First-principles data

Crystal; Symmetry; Method; Remark; Volume [Å³ per atom]
Ta₂MoSi₂; P4/mbm, #127; r2SCAN+SOC; -; 15.2
KRbAsOF5; Imm2; r2SCAN meta-GGA; -; 16.4
Ba2Pb4HfO8; I4/mmm; DFT (PBEsol); -; 18.5
B4As3P; P63mc; r2SCAN meta-GGA; -; 13.1
Ag₂CdSnS₃Se; Cm, #8; r2SCAN meta-GGA; -; 25.3
Ga₂Al₁₀AsP₇Sb₄; Cm, #8; DFT (PBEsol); -; 23.3
ordered Sc₀.₅In₀.₅N; P3m1, #156; PET-MAD-S 1.6 (machine-learned potential); -; 15.0
In₂Sb₂TeS₅; Cm, #8; DFT-LDA; -; 24.1
LaUW₂B₈; Amm2, #38; r2SCAN meta-GGA; doubtful; 11.1
CrRu₃; P6₃/mmc, #194; DFT (PBEsol); -; 12.9
Hf8B5C3; I4/mmm; MACE-MPA-0 (machine-learned potential); -; 13.7
NbFe₄Pt₅; P4/mmm, #123; DFT (PBEsol); -; 13.9
NbMnIrAl; F-43m, #216; PET-OMat-S (machine-learned potential); -; 14.4
Ag₄Cd₂SnPbTe₈; Amm2, #38; r2SCAN meta-GGA; -; 34.3
PbCd₂ZnSe₄; Cm, #8; DFT (PBEsol); -; 28.1
ZrIrPdAl; F-43m, #216; PET-OMat-S (machine-learned potential); -; 16.5
TaVMn2Co4; P4/mmm; r2SCAN meta-GGA; -; 12.5
VRu₃; Pm-3m, #221; DFT (PBEsol); -; 13.3
NaAgIn₂Te₄; I-42m, #121; r2SCAN meta-GGA; -; 36.0
Hf2PtNiSi2; R3m; DFT-LDA; -; 16.7
ordered Ta₀.₅Nb₀.₅Sn₂; I422, #97; r2SCAN+rVV10; -; 22.1
NaLi₂Ca₆N₃Se₃; C2/m, #12; DFT (PBEsol); doubtful: it relaxed to a cell whose proportions differ from the given one's by over 8%; 18.7
Ta₄NbAu; Amm2, #38; SevenNet-l3i5 (machine-learned potential); -; 18.3
In₃AlP₂SbAs; Cm, #8; MACE-MPA-0 (machine-learned potential); -; 27.8